First-principles data

* BePbF$_4$ (I4$_1$/amd): r2SCAN meta-GGA nearest-neighbour bond length d(Be–F) 1.56 Å, nearest-neighbour bond length d(Pb–F) 2.52 Å
* Ga$_3$CoLi$_3$O$_8$ (R$\bar{3}$m): r2SCAN+U nearest-neighbour bond length d(Co–O) 1.89 Å, nearest-neighbour bond length d(Ga–O) 1.98 Å, nearest-neighbour bond length d(Li–O) 2.13 Å
* SnNpTlCl$_6$ (P$\bar{3}$1c): r2SCAN+rVV10 nearest-neighbour bond length d(Np–Cl) 2.75 Å, nearest-neighbour bond length d(Sn–Cl) 2.83 Å, nearest-neighbour bond length d(Tl–Cl) 3.17 Å
* AuRbCsI (R3m): r2SCAN+rVV10 nearest-neighbour bond length d(Rb–Au) 3.50 Å, nearest-neighbour bond length d(Cs–Au) 3.61 Å, nearest-neighbour bond length d(Rb–I) 3.61 Å
* NpAg$_2$CaCl$_8$ (P2/m): r2SCAN+rVV10 nearest-neighbour bond length d(Np–Cl) 2.60 Å, nearest-neighbour bond length d(Ag–Cl) 2.62 Å, nearest-neighbour bond length d(Ca–Cl) 2.63 Å
* NaBi2SbO6 (R3): r2SCAN meta-GGA nearest-neighbour bond length d(Sb–O) 1.97 Å, nearest-neighbour bond length d(Na–O) 2.25 Å, nearest-neighbour bond length d(Bi–O) 2.27 Å
* Ba$_8$As$_3$NI$_4$ (R$\bar{3}$m): r2SCAN+rVV10 nearest-neighbour bond length d(Ba–N) 2.94 Å, nearest-neighbour bond length d(Ba–As) 3.19 Å, nearest-neighbour bond length d(Ba–I) 3.62 Å
* AuNb$_2$Ta (Cmmm): r2SCAN meta-GGA closest Au–Au contact distance 2.80 Å, closest Nb–Nb contact distance 2.80 Å, closest Ta–Ta contact distance 2.80 Å
* Ca2ZrTiSi2O10 (P-1): r2SCAN meta-GGA nearest-neighbour bond length d(Si–O) 1.63 Å, nearest-neighbour bond length d(Ti–O) 1.85 Å, nearest-neighbour bond length d(Zr–O) 2.03 Å, nearest-neighbour bond length d(Ca–O) 2.26 Å
* U$_3$MnK$_4$S$_{12}$ (Im$\bar{3}$m): r2SCAN+rVV10 nearest-neighbour bond length d(U–S) 2.48 Å, nearest-neighbour bond length d(Mn–S) 2.58 Å, nearest-neighbour bond length d(K–S) 3.58 Å
* HfCo2Zn (Fm-3m): r2SCAN meta-GGA nearest-neighbour bond length d(Co–Zn) 2.60 Å, nearest-neighbour bond length d(Hf–Co) 2.60 Å
* Pt$_3$Ni$_3$V (P6$_3$/m): r2SCAN meta-GGA nearest-neighbour bond length d(Ni–Pt) 2.54 Å, nearest-neighbour bond length d(V–Pt) 2.64 Å
* U$_3$AlCs$_2$O$_{12}$ (R$\bar{3}$m): r2SCAN meta-GGA nearest-neighbour bond length d(Al–O) 1.90 Å, nearest-neighbour bond length d(U–O) 1.95 Å, nearest-neighbour bond length d(Cs–O) 3.29 Å
* InAu$_8$Mg$_2$ (Immm): r2SCAN meta-GGA nearest-neighbour bond length d(Au–In) 2.72 Å, nearest-neighbour bond length d(Mg–Au) 2.75 Å, closest Au–Au contact distance 2.84 Å
* CuHfMg$_{14}$ (Amm2): r2SCAN meta-GGA nearest-neighbour bond length d(Mg–Cu) 2.88 Å, closest Mg–Mg contact distance 2.94 Å, nearest-neighbour bond length d(Mg–Hf) 3.03 Å
* Pd$_7$P$_2$Te (I4/mmm): r2SCAN meta-GGA nearest-neighbour bond length d(Pd–P) 2.38 Å, nearest-neighbour bond length d(Pd–Te) 2.83 Å
* Na3Cd2RuO6 (C2/m): r2SCAN meta-GGA nearest-neighbour bond length d(Ru–O) 1.97 Å, nearest-neighbour bond length d(Cd–O) 2.30 Å, nearest-neighbour bond length d(Na–O) 2.33 Å
* TlInBr3 (P21/c): r2SCAN+rVV10 nearest-neighbour bond length d(In–Br) 2.56 Å, nearest-neighbour bond length d(Tl–Br) 3.23 Å
* Ti$_4$GaSe$_8$ (F$\bar{4}$3m): r2SCAN meta-GGA nearest-neighbour bond length d(Ga–Se) 2.43 Å, nearest-neighbour bond length d(Ti–Se) 2.50 Å
* Sn$_2$Pt$_4$SrBa (P$\bar{6}$m2): r2SCAN meta-GGA nearest-neighbour bond length d(Pt–Sn) 2.70 Å, nearest-neighbour bond length d(Sr–Pt) 3.15 Å, nearest-neighbour bond length d(Ba–Pt) 3.34 Å
* Sn$_2$In$_3$IrCa$_3$ (P$\bar{6}$2m): r2SCAN meta-GGA nearest-neighbour bond length d(Ir–In) 2.86 Å, nearest-neighbour bond length d(In–Sn) 2.99 Å, nearest-neighbour bond length d(Ca–Ir) 3.03 Å
* Ca2ScSe3 (Fddd): r2SCAN meta-GGA nearest-neighbour bond length d(Sc–Se) 2.78 Å, nearest-neighbour bond length d(Ca–Se) 2.88 Å
* Mo$_2$O$_{11}$P$_2$ (Pnma): r2SCAN meta-GGA nearest-neighbour bond length d(P–O) 1.48 Å, nearest-neighbour bond length d(Mo–O) 1.66 Å
* AgLa$_4$N$_2$ (Cmcm): r2SCAN meta-GGA nearest-neighbour bond length d(La–N) 2.51 Å, nearest-neighbour bond length d(La–Ag) 3.04 Å